When Mo incorporated on the Al sublattice (Mo(Al)) in aluminum nitride (charge -1, spin 2, about C1 symmetry, nucleus: Mo with 4 N at 2.11 to 2.18 Å, part of the defect and with the most spin) is calculated with PBEsol on HSE06 geometries (remark: transition-metal guests' couplings missed their lab check; the orbital term is left out, and may be large), the A_iso(⁹⁵Mo) is 32.8 MHz and the molybdenum-95 axial hyperfine coupling b (A∥ = a + 2b) is 8.28 MHz.

When the Al-Mo pair (Al(In)–Mo(In)) in cubic indium(III) oxide (charge +2, spin 1/2, on the In site with 6 O at a mean 2.18 Å and the In site with 6 O at a mean 2.19 Å, about C1 symmetry, nucleus: Mo with 6 O at 1.81 to 2.24 Å, part of the defect and with the most spin) is calculated with r2SCAN on HSE06 geometries (remark: transition-metal guests' couplings missed their lab check; the orbital term is left out, and may be large), the A_iso(⁹⁵Mo) is 87.0 MHz and the molybdenum-95 axial hyperfine coupling b (A∥ = a + 2b) is 32.0 MHz.